* monoclinic Li2YScSe4 (P2/m, No. 10): EV93 calculated energy band gap 1.61 eV
* monoclinic BiIn2SbTe6 (Pm, No. 6), -3% (001) biaxial strain: r2SCAN+D3(BJ) frequency of the lowest Γ-point optical mode (negative values denote imaginary frequencies) 33.50 cm^-1
* zinc-blende ZnS (F-43m), +2% uniaxial strain along [001], other dimensions held: DFT-PBEsol frequency of the lowest Γ-point optical mode (negative values denote imaginary frequencies) 270.1 cm^-1, mean electronic dielectric constant ε_∞ 6.078, n_avg (long-wavelength limit, mean over directions) 2.465, refractive index difference n_e − n_o 0.016 [experimental value: unstrained ZnS (wurtzite, P63mc): size of the birefringence = 0.004 (single crystal, at 1400 nm); unstrained ZnS (zincblende, F-43m): electronic permittivity = 5.14; unstrained ZnS (β, F-43m): refractive index = 2.3 (300 K)]
* cubic Na2Rh (Fm-3m, No. 225), at 2 GPa: DFT-r2SCAN (remark: doubtful: the run may have ended in a false, metastable or unconverged electronic or spin state; without LO-TO splitting) highest optical phonon frequency at Γ 196 cm^-1
* orthorhombic Li2H4O2BrI (Pmm2, No. 25), ε = +1% along [001], all other strain components zero: DFT (LDA) strain-induced change in total energy 0.230 meV atom⁻¹, stress along the uniaxial loading direction (positive for tension) 0.570 GPa
* rhombohedral HgZn4SSe4 (R3m, No. 160): MACE-MPA-0 (machine-learned potential) bulk modulus K 54 GPa
* rhombohedral RbK2LaCl6 (R3, No. 146): MACE-MPA-0 (machine-learned potential) bulk modulus K 12 GPa
* TiAl (Pmma): DFT-r2SCAN bulk modulus K 122 GPa [experimental value: TiAl (γ, P4/mmm): bulk modulus = 110 GPa (298 K)]
* tetragonal Mn2CoZn (P4mm, No. 99), +1.5% (100) biaxial strain: DFT-HSE06 calculated energy band gap 0.00 eV
* 1T-hafnium(IV) sulfide (P-3m1, No. 164): PET-MAD-S 1.6+D3(BJ) (machine-learned potential) average lattice thermal conductivity at 300 K 11.63 W m⁻¹ K⁻¹, lattice thermal conductivity κ_⊥ (normal to c) at 300 K 16.44 W m⁻¹ K⁻¹, lattice contribution to the c-axis thermal conductivity at 300 K 1.998 W m⁻¹ K⁻¹, κ_l,avg (300 K, no isotope scattering) 11.73 W m⁻¹ K⁻¹
* tetragonal SrCa3Rh4Sn4 (I4mm, No. 107): MS0 average DOS within approximately ±0.4 eV of the Fermi level 0.606 states/eV per atom
* tetragonal In4AsPBi2 (I-4, No. 82), -0.75% (001) biaxial strain: DFT-PBEsol strain-induced change in total energy 0.662 meV atom⁻¹, mean biaxial stress (tension positive) -0.447 GPa
* tetragonal Ge6MoWCo4 (I4/mmm, No. 139): PET-OMat-S (machine-learned potential) frequency of the lowest Γ-point optical mode (negative values denote imaginary frequencies) 47.61 cm^-1
* wurtzite zinc monoxide, -1% axial strain in the [1-100] direction: r2SCAN+D3(BJ) calculated energy band gap 1.23 eV [experimental value: unstrained ZnO (wurtzite, P63mc): band gap = 3.37 eV (bulk)]
* orthorhombic HfMo2N (Cmmm, No. 65): r2SCAN-L E_f -0.49 eV atom⁻¹
* chalcopyrite copper gallium ditelluride, +3% axial strain in the [110] direction: r2SCAN+SOC atomic volume 27.7 A^3/atom